First-principles data

## monoclinic Ba6Y3Cu6Co3O22 in P2/m
DFT-HSE06 results
computed energy gap: 0.00 eV

## tetragonal Rb2TiIBr5 in I4mm
DFT-HSE06 results
computed energy gap: 2.13 eV

## monoclinic Rb3Cr2PuSe6 (rubidium chromium plutonium selenide) in C2/m
DFT-HSE06 results
computed energy gap: 1.37 eV

## monoclinic LaYO3 (lanthanum yttrium oxide) in C2
DFT-HSE06 results
computed energy gap: 4.84 eV

## CoCl2·4H2O in P21/c
DFT-HSE06 results
computed energy gap: 4.89 eV

## monoclinic LiBiAs2O7 in C2
DFT-HSE06 results
computed energy gap: 4.44 eV

## orthorhombic LaRhIn2 intermetallic in Cmcm
DFT-r2SCAN results
computed energy gap: 0.00 eV

## monoclinic C11H13FO4 in C2
DFT-HSE06 results
computed energy gap: 5.18 eV

## cubic CuRh2Te4 (copper rhodium telluride) in Fd-3m
DFT-HSE06 results
computed energy gap: 0.00 eV

## monoclinic RbTl2USe4 (rubidium thallium uranium selenide) in P2/m
DFT-HSE06 results
computed energy gap: 1.08 eV

## cubic Fr2WI6 (francium tungsten iodide) in Fm-3m
DFT-HSE06 results
computed energy gap: 1.08 eV

## HfW2O8 in P-3m1
DFT-HSE06 results
computed energy gap: 5.30 eV

## monoclinic Tl3La2DySe6 (thallium lanthanum dysprosium selenide) in C2/m
DFT-HSE06 results
remark: 4f levels left out
computed energy gap: 1.89 eV

## tetragonal Ba4AgGa5Se12 (barium silver gallium selenide) in P-4
r2SCAN+rVV10 results
computed energy gap: 2.22 eV

## monoclinic InCrTe3 (indium chromium telluride) in P2_1/m
DFT-HSE06 results
computed energy gap: 0.00 eV

## CaScTe2 in R-3m
r2SCAN+rVV10 results
computed energy gap: 0.00 eV